## rhombohedral ordered Mg0.5Cd0.5CaO2 (space group R3m, #160)
r2SCAN+rVV10 results
orientationally averaged effective hole mass (harmonic average): 1.162 m0

## orthorhombic InAl2N3 (space group Imm2, #44), (001) in-plane biaxial strain of +2.4%
revPBE0 results
computed band gap: 3.68 eV

## trigonal Ti3NbGa2N2 (space group P3m1, #156)
r²SCAN results
atomic volume: 13.2 Å³/atom

## tetragonal HfZrRuZn (space group I4/mmm, #139)
MS-PBEl results
enthalpy of formation: -0.49 eV atom⁻¹

## cubic BNbO4 (space group F-43m, #216), (001) in-plane biaxial strain of +2%
HSEsol results
computed band gap: 5.83 eV

## Mg4TeS2Se (space group Pmm2)
GGA-PBEsol results
compression modulus: 49 GPa

## tetragonal Mg2ZnO3 (space group P4/nmm, #129), [100] axis strained uniaxially by +3%
AM05 results
atomic volume: 9.7 Å³/atom

## tetragonal In3Ga2Al2N7 (space group I-4m2, #119)
r²SCAN results
orientationally averaged effective hole mass (harmonic average): 0.424 m0